First-principles data

InGaZnO$_{4}$ (amorphous, low density, 4.75 g/cm³), O atom (bonded to 1 In, 1 Ga and 1 Zn at 1.83 to 2.09 Å), undefected host, quenched structure no. 2 / HSE06 on r²SCAN geometries (remark: such values missed their lab check; a learned potential made the glass) / ¹⁷O C_Q 5.09 MHz
HCHO(ads) → HCO(ads) + H(ads) on NiAl(110) with mixed Al/Ni termination / RPBE//rev-vdW-DF2 / forward activation barrier from the adsorbed reactant 0.71 eV / E$_{TS}$ relative to the gas-phase reactant 0.28 eV
low-density SiO$_{2}$ glass, reaction Si-O + H2O → Si-OH + H-O of one molecule with one Si-O bond, pre-reaction complex at a representative 1.61 Å Si–O bond, attacked Si coordinated by 4 O, leaving O by 2 Si at 146° to that bond / r²SCAN+rVV10 (remark: the glass is a bond-switching model) / net atomic charge on the attacked Si (Bader) 3.26 e / Bader charge q(O) of the leaving atom -1.64 e / net Bader charge on the reacting molecule's O -1.22 e / transferred-H Bader charge 0.61 e
amorphous AlN, reaction Al-N + H2 → Al-H + H-N of one molecule with one Al-N bond, mean over 2 typical bonds / PBE0-D3(BJ) on r²SCAN+rVV10 geometries (remark: barely checked against measurements; a learned potential made the glass; probably about 0.2 eV too low, to judge by coupled cluster on molecules; the search is unsure in glasses with a metal; many such bonds gave no path; the molecule may have easier ways to react; at some sites the attacked bond doesn't fully break) / E$_{TS}$ (vs. free gas + empty glass) 2.23 eV